{"formula": "isolated neutral Ne–Pd atom pair", "case": "lowest-energy state found, with respect to the isolated atoms", "xc": "scalar-relativistic r2SCAN", "remark": "not checked against measurements", "interatomic potential energy U(r) at r = 0.5 Å [eV]": 908.7, "interatomic potential energy U(r) at r = 0.6 Å [eV]": 502.3, "interatomic potential energy U(r) at r = 0.7 Å [eV]": 294.1, "interatomic potential energy U(r) at r = 0.8 Å [eV]": 180.6, "interatomic potential energy U(r) at r = 0.9 Å [eV]": 113.9, "interatomic potential energy U(r) at r = 1 Å [eV]": 72.23}
{"formula": "isolated neutral Na–Cl atom pair", "case": "lowest-energy state found, with respect to the isolated atoms", "xc": "scalar-relativistic r2SCAN", "remark": "not checked against measurements", "interatomic potential energy U(r) at r = 0.4 Å [eV]": 906.5, "interatomic potential energy U(r) at r = 0.45 Å [eV]": 694.2, "interatomic potential energy U(r) at r = 0.5 Å [eV]": 522.7, "interatomic potential energy U(r) at r = 0.6 Å [eV]": 292.2, "interatomic potential energy U(r) at r = 0.7 Å [eV]": 170.7, "interatomic potential energy U(r) at r = 0.8 Å [eV]": 105.2}